DFT results

r2SCAN+rVV10 run on ZnGeSe₂ (R3m) finished: bulk over shear modulus = 2.22, longitudinal sound speed = 3.87 km/s, transverse sound speed = 2.05 km/s, mean sound speed = 2.29 km/s, Debye temperature = 238 K, minimum lattice thermal conductivity = 0.54 W/(m K)
r²SCAN run on ordered Mg₀.₂₅Zn₀.₇₅O (Cm) finished: bulk over shear modulus = 3.25, longitudinal sound speed = 6.35 km/s, transverse sound speed = 2.97 km/s, mean sound speed = 3.34 km/s, Debye temperature = 437 K, minimum lattice thermal conductivity = 1.3 W/(m K)
r²SCAN run on Cu₅Pd (C2/m) (remark: metallic, and in good metals electrons carry most of the heat) finished: bulk over shear modulus = 3.12, longitudinal sound speed = 4.96 km/s, transverse sound speed = 2.35 km/s, mean sound speed = 2.64 km/s, Debye temperature = 343 K, minimum lattice thermal conductivity = 1.0 W/(m K)
r2SCAN+rVV10 run on MgAl2Te3Se (P1) finished: bulk over shear modulus = 1.87, longitudinal sound speed = 3.69 km/s, transverse sound speed = 2.06 km/s, mean sound speed = 2.29 km/s, Debye temperature = 219 K, minimum lattice thermal conductivity = 0.45 W/(m K)
r²SCAN run on Zr₄Mg₃ (I4/mmm) (remark: metallic, and in good metals electrons carry most of the heat) finished: bulk over shear modulus = 1.93, longitudinal sound speed = 4.75 km/s, transverse sound speed = 2.63 km/s, mean sound speed = 2.93 km/s, Debye temperature = 306 K, minimum lattice thermal conductivity = 0.69 W/(m K)
r2SCAN+rVV10 run on Cu2GeTe2Se (Imm2) (remark: metallic, and in good metals electrons carry most of the heat) finished: bulk over shear modulus = 2.44, longitudinal sound speed = 3.99 km/s, transverse sound speed = 2.06 km/s, mean sound speed = 2.30 km/s, Debye temperature = 236 K, minimum lattice thermal conductivity = 0.53 W/(m K)
r²SCAN run on GaCa₂ (P6̄2m) (remark: metallic, and in good metals electrons carry most of the heat) finished: bulk over shear modulus = 1.85, longitudinal sound speed = 4.42 km/s, transverse sound speed = 2.48 km/s, mean sound speed = 2.76 km/s, Debye temperature = 265 K, minimum lattice thermal conductivity = 0.54 W/(m K)
r²SCAN run on CoLa₂P (Amm2) (remark: metallic, and in good metals electrons carry most of the heat) finished: bulk over shear modulus = 1.87, longitudinal sound speed = 3.91 km/s, transverse sound speed = 2.18 km/s, mean sound speed = 2.43 km/s, Debye temperature = 250 K, minimum lattice thermal conductivity = 0.55 W/(m K)